{"compound": "MoO3-II", "space_group": "P21/m", "system": "F substituting for O (site 2 of 3), 1 in 24", "method": "DFT (LDA)", "remark": "doubtful: it includes the strain energy of another functional's geometry", "substitution energy E_sub [eV]": -0.92}
{"compound": "LaIrSi₃", "space_group": "I4mm, No. 107", "system": "(100) facet, 8.6 Å thick", "method": "DFT-r2SCAN", "remark": "doubtful: it includes the strain energy of another functional's geometry", "surface energy σ [J/m²]": 1.31}
{"compound": "In2Ga3As5", "space_group": "R3m", "method": "DFT-PBEsol", "cell volume per atom [Å³ per atom]": 24.9}
{"compound": "LuScSi₂O₇", "space_group": "C2, No. 5", "system": "neutral native lutetium interstitial, 33-site supercell", "method": "DFT-PBEsol", "net spin magnetisation per cell [μ_B]": 1, "maximum site-projected spin moment [μ_B]": 0.119}